iron ruthenium oxide (FeRuO4) (No. 14) by DFT-r2SCAN => magnetic moment 0.00 Bohr magnetons per atom
indium tin telluride (InSnTe3) (No. 12) by r2SCAN+rVV10 => E_f -0.26 eV/atom
Pd4Te3Br4 (No. 2) by r2SCAN+rVV10 => electron affinity (EA) of a single layer 5.34 eV, single-layer thickness (outermost atoms, center to center) 7.23 angstrom, repeat distance per layer in the bulk 6.86 angstrom, shortest interatomic distance between layers 3.27 angstrom
yttrium rhodium germanide (Y4Rh9Ge5) (No. 166), (10-11) facet, terminated by a half-occupied layer of Rh, with Y, Rh and Y beneath by DFT-r2SCAN => workfunction 3.56 eV